Simulation summary

SiH2(NHtBu)2 adsorbed on bare α-Al2O3(0001), not dissociated, surface concentration 0.73E14 cm-2; r2SCAN+rVV10 (remark: partly dissociated, with a bond stretched by over 18%; a bond of the surface opens); min. d(N–Al), adsorbate N to surface Al: 1.88 Å; min. d(Si–O), adsorbate Si to surface O: 1.73 Å; largest change in Si-N bond length on adsorption: 0.314 Å; largest change in C-N bond length on adsorption: 0.038 Å; largest change in Si-H bond length on adsorption: -0.011 Å
Ti(NMe2)4 adsorbed on bare NiAl(110), not dissociated, surface concentration 1.08E14 cm-2; rev-vdW-DF2; min. d(N–Al), adsorbate N to surface Al: 2.00 Å
NH adsorbed on an aluminum-terminated γ-TiAl(110) slab; rev-vdW-DF2; minimum bond length from adsorbed-species nitrogen to surface aluminum: 2.06 Å; minimum bond length from adsorbed-species nitrogen to surface titanium: 2.12 Å; d_N–H of the adsorbed species: 1.03 Å
SiMe3(NMe2) adsorbed on bare AlN(10-10), coverage 1.08 per nm², intact; r2SCAN+rVV10 (remark: at best metastable, as a reacted form is lower in r2SCAN+rVV10); min. d(N–Al), adsorbate N to surface Al: 2.06 Å; largest change in Si-N bond length on adsorption: 0.121 Å; largest change in C-N bond length on adsorption: 0.044 Å; largest change in Si-C bond length on adsorption: -0.013 Å
Al(Me-amd)(C2H5)2 adsorbed on Al-terminated θ-CuAl2(001), Me-amd: N,N'-dimethylacetamidinate; rev-vdW-DF2; minimum bond length from adsorbed-species nitrogen to surface aluminum: 1.95 Å; minimum bond length from adsorbed-species carbon to surface aluminum: 2.11 Å; longest Al-C bond length in the adsorbate: 2.51 Å; longest intra-adsorbate C-C bond length: 1.54 Å; d_Al–N of the adsorbed species: 1.98 Å; longest C-N bond length in the adsorbate: 1.54 Å
NH2 adsorbed on Al/Rh-terminated RhAl(110); rev-vdW-DF2; minimum bond length from adsorbed-species nitrogen to surface aluminum: 1.92 Å; minimum bond length from adsorbed-species nitrogen to surface rhodium: 2.22 Å; d_N–H of the adsorbed species: 1.02 Å
SiH3(NMe2) adsorbed on bare Al(111), coverage 0.91 per nm², intact; rev-vdW-DF2; min. d(N–Al), adsorbate N to surface Al: 2.23 Å